the elementary step RuO4* → RuO3* + O* on NH-covered Ru(0001) with 7.9 preadsorbed NH per nm² (in-plane cell area 1.02 nm²) was studied in harmonic transition-state theory on rev-vdW-DF2 (remark: this method missed its lab check on clean surfaces' barriers; the layer rearranges into a higher form than its reference, and a lower one may exist; an adsorbed state may be short-lived; may be too fast, as any rise to the separated fragments isn't counted), where its log10(k1/s⁻¹), forward step, T = 200 °C equals 13.0, its log10(k1/s⁻¹), forward step, T = 300 °C equals 13.1 and its log10(k1/s⁻¹), forward step, T = 400 °C equals 13.1.
decomposition of adsorbed Si(CH3)3(OH) to adsorbed Si(CH3)3 and adsorbed OH on the Mo(110) surface was studied in harmonic transition-state theory on r2SCAN+rVV10//rev-vdW-DF2 (remark: the same calculation in rev-vdW-DF2 missed its lab check on barriers), where its log10(k1/s⁻¹), forward step, T = 200 °C equals 6.4, its log10(k1/s⁻¹), forward step, T = 300 °C equals 7.1, its log10(k1/s⁻¹), forward step, T = 400 °C equals 7.7, its 300 °C reverse rate constant per site at unit coverages, log10(k/s⁻¹) equals 0.8 and its common logarithm of the reaction probability per molecule striking the surface from the gas at 300 °C equals -0.2.